Computed values

crystal, space group, case, functional, result, observed
manganese(III) orthophosphate, "Cmcm, No. 63", -, DFT (PBE), lattice constant a 5.288 Å; lattice constant b 7.804 Å; lattice constant c 6.516 Å; density 3.703 g/cm³; mean distance to the nearest neighbour 1.604 Å; mean distance from P to its 4 nearest neighbours 1.554 Å, "MnPO4 (purpurite, Pnma): density 3.4 g/cm³"
Zr2GaBiTe2, "P-4m2, No. 115", -, DFT (PBEsol), lattice constant a 3.992 Å; lattice constant c 8.647 Å, -
CoPtNi, "P4/nmm, No. 129", -, DFT (PBEsol), lattice constant a 2.628 Å; lattice constant c 10.50 Å, -
Ru, Fm-3m, "Zn substituting for Ru, 1 in 27", DFT (PBE), lattice constant a 3.810 Å; mean distance from the doped site to its 12 nearest neighbours 2.741 Å; change in volume per atom 0.183 %, -
B1 sodium fluoride, -, -, DFT (PBEsol), lattice constant a 4.633 Å, "a = 4.62 Å (298 K, x-ray diffraction)"
WMo3Se2Te6, P-6m2, "Br substituting for Se, 1 in 6", rev-vdW-DF2, lattice constant a 3.480 Å; lattice constant c 27.62 Å; mean distance from the doped site to its 3 nearest neighbours 2.678 Å; change in volume per atom 0.189 %, -
WSiC2, P63mc, -, DFT (PBE), lattice constant a 3.108 Å; lattice constant c 11.27 Å, -
Li3Ag5, "P3m1, No. 156", "Ag-site Zn (site 4 of 5), 20% Zn", DFT (PBE), lattice constant a 2.924 Å; lattice constant c 18.50 Å; mean distance from the doped site to its 12 nearest neighbours 2.858 Å; change in volume per atom -1.739 %, -